Calculated properties

## a free-standing (010) film of 6 cation layers cut from monoclinic (P21/c) Hf0.5Zr0.5O2, Hf and Zr in alternate planes, with 2 HCl taken up on each face per 27 Å² cell
r²SCAN+rVV10 results
remark: not checked against measurements
mean bond length of OH bound to 2 cations (at the surface): 2.09 Å
mean Bader charge of OH bound to 2 cations (at the surface): -0.66 e